First-principles data

1. Cr3C (Pnma), (001) surface, 4.5 Å film: HSE06 vacuum work function 4.66 eV
2. Ni2AuSn2 (P3m1), (11-20) surface, 8.5 Å film: r2SCAN+rVV10 E_surf 1.29 J m⁻²